Q: What does MACE-MPA-0+D3(BJ) (machine-learned potential) give for W2SSe3 [#31] ((001) plane strained biaxially by -1.5%)?
A: The mean atomic volume is 19.6 Å³/atom.